crystal & space group & theory & result \\
\hline
Ce$_2$UNpN$_4$ & P2/m & r²SCAN & plasma energy 1.42 eV; RMS Fermi velocity 1.21 ×10⁵ m/s; interconnect figure of merit ρλ 33.0 ×10⁻¹⁶ Ω m²; lowest plasma frequency ω$_p$ 1.37 eV; ħω_p (max) 1.46 eV; electrical resistivity times electron mean free path (ρ·λ) for transport along the best axis 29.2 ×10⁻¹⁶ Ω m² \\
(ClO2)SbF6 & P2/c & r2SCAN+rVV10 & mean atoms-in-molecules (AIM) charge on Sb 3.40 e; mean atoms-in-molecules (AIM) charge on Cl 2.48 e; mean atoms-in-molecules (AIM) charge on O -0.84 e; mean atoms-in-molecules (AIM) charge on F -0.70 e \\
Rb$_3$VTe$_2$S$_2$ & Fmm2 & r2SCAN+rVV10 & formation energy relative to the convex hull 84 meV atom⁻¹; cohesive energy of the solid 3.45 eV per atom; calculated density 3.58 g/cm³; formation enthalpy with spin-orbit coupling -1.126 eV per atom \\
C17H16ClCuN3O2 & P21 & r2SCAN+rVV10 & mean atoms-in-molecules (AIM) charge on N -1.26 e; mean atoms-in-molecules (AIM) charge on H 0.12 e; mean atoms-in-molecules (AIM) charge on Cu 1.10 e; mean atoms-in-molecules (AIM) charge on C 0.23 e; mean atoms-in-molecules (AIM) charge on O -1.25 e; mean atoms-in-molecules (AIM) charge on Cl -0.67 e \\
Ba2Au3Sb & Fmmm & r²SCAN & orbital-resolved DOS at E$_F$ for Ba 5d (eV⁻¹ per Ba atom) 0.40; orbital-resolved DOS at E$_F$ for Au 5d (eV⁻¹ per Au atom) 0.068; orbital-resolved DOS at E$_F$ for Sb 5s (eV⁻¹ per Sb atom) 0.016; orbital-resolved DOS at E$_F$ for Sb 5p (eV⁻¹ per Sb atom) 0.44 \\
Tl$_2$Ag$_2$TeS$_4$ & C2/m & r²SCAN & effective mass of conduction electrons along a direction inclined 18° to the reciprocal lattice vector a* 0.16 m_0; conduction-band effective mass along b 0.19 m_0; effective electron mass at 18° to the c direction 1.0 m_0 \\
Fr$_2$NaAcI$_6$ & Fm$\bar{3}$m & r2SCAN+rVV10 & volume per atom 49.3 Å³ per atom \\
Ca2RhIrSi2 & Ibam & r²SCAN & ratio of absorption cross-section to particle volume for a small sphere suspended in water at wavelengths of 400 to 700 nm 23 μm²/μm³; ratio of absorption cross-section to particle volume for a small sphere suspended in water at wavelengths of 700 to 1350 nm 6.1 μm²/μm³ \\
SrPaO$_2$N & I4/mcm & r2SCAN shifted to the HSE06 gap + spin-orbit coupling & refractive index for 589 nm light polarised normal to the c axis 2.09; index of refraction along c at a wavelength of 589 nm 2.42 \\
Rb$_3$ThPu$_2$Se$_6$ & C2/m & r2SCAN+rVV10 & saturation magnetisation μ_0M_s 0.33 T; spin polarisation at the Fermi level 100 % \\
C$_{24}$H$_{20}$O$_4$PRe & I$\bar{4}$ & r2SCAN+rVV10 & principal EFG component V$_{zz}$ at the Re site -1.29 ×10²¹ V/m²; Re quadrupolar asymmetry parameter η$_Q$ 0.00; unsigned quadrupole coupling constant (QCC) of Re 60.5 MHz; frequency of the uppermost Re NQR line 18.1 MHz; principal EFG component V$_{zz}$ at the P site 0.059 ×10²¹ V/m²; P quadrupolar asymmetry parameter η$_Q$ 0.00 \\
Cu$_2$InAlS$_4$ & I$\bar{4}$2m & HSE & computed minimum direct energy gap 1.76 eV; computed E$_g$ (with SOC) 1.73 eV \\